Calculated properties

Within MACE-MPA-0 (machine-learned potential), AlIn4GaP4As2 in Cm is found to have a Hill shear modulus of 28.70 GPa, a modulus of elasticity (Hill average) of 75.40 GPa, a maximum phonon frequency at Γ (simulation cell) of 399.4 cm^-1, an In5GaP4As2–Al5GaP4As2 mixing energy (Cm endmembers as reference) of 18.68 meV per atom, a Poisson's ratio (Voigt–Reuss–Hill average) of 0.313 and an empirically predicted hardness H_V of 4.334 GPa.
Within HSE, a CoNiAs(10-10) slab in P-62m (5.2 Å film) (remark: doubtful: it includes the strain energy of another functional's geometry) is found to have a surface formation energy of 1.67 J m-2.
Within GGA-PBEsol, a La2CuSi(11-20) slab in R3m (6.3 Å film) is found to have a calculated energy gap of 0.00 eV.
B substituting for Ga (site 4 of 5) in Ga5Al3N8 in R3m (20% B) was studied in HSE, where its calculated max. energy gap near E_F equals 3.545 eV and its calculated occupied-unoccupied gap equals 3.545 eV.
A substitutional vanadium impurity at the indium site in rock salt indium nitride in Fm-3m (1 in 16) was studied in r²SCAN, where its lattice parameter a equals 4.633 Å, its mean dopant-site bond length (CN = 6) equals 2.235 Å and its change in cell volume per atom equals -1.409 %.
Within HSE, a substitutional tin impurity at the aluminum site (Sn_Al) in Pt2PdAl in Fmmm (1 in 8) is found to have an electronic DOS in a window of about ±0.4 eV centered on the Fermi energy of 0.397 states/eV per atom.
Within PBEsol+SOC, ZrTaCo4 in F-43m (remark: doubtful: the average over energy may be far from the value at the Fermi level itself, and can even change the other way) is found to have an electronic DOS in a window of about ±0.4 eV centered on the Fermi energy of 1.339 states/eV per atom.
Within GGA-PBEsol, a slab cut parallel to the (010) plane of Ta3Mo2Rh (about 13 Å thick ({110} on the underlying cubic axes), with Cr for the outermost Mo) is found to have an electronic DOS in a window of about ±0.2 eV centered on the Fermi energy of 0.871 states/eV per atom, a spin polarization near the Fermi level of -12.14 % and a largest local magnetic moment (spin contribution) of 1.204 μ_B.